DFT results

Calculations on CoPdSi in P6₃/mmc, No. 194 with SevenNet-l3i5 (machine-learned potential) (remark: without LO-TO splitting) yield a top zone-centre optical mode of 358 cm⁻¹.